CsRbTl2Fe2Cr2V2O10(PO4)2 [P21/m] / r2SCAN+U / net spin moment 0.00 Bohr magnetons per atom
Y2TiO5 [No. 14] / r2SCAN meta-GGA / net spin moment 0.00 Bohr magnetons per atom